Formula  Symmetry  Case  Method  Electron affinity [eV]
GaCuTeS (111̄) surface  Cc  terminated by Te over Ga, from the bulk band edges  HSE06  3.67